DFT results

| formula | symmetry | method | remark | ΔH_mix relative to MoPd₅Ag₂ (I4/mmm) and MoPd₅Cu₂ (I4/mmm) [meV atom⁻¹] |
|---|---|---|---|---|
| Ag₃CuPd₁₀Mo₂ | No. 38 | DFT-HSE06 | doubtful: it includes the strain energy of another functional's geometry | 10.51 |
| AgCu₃Pd₁₀Mo₂ | No. 38 | r²SCAN+SOC | doubtful: it includes the strain energy of another functional's geometry | 17.22 |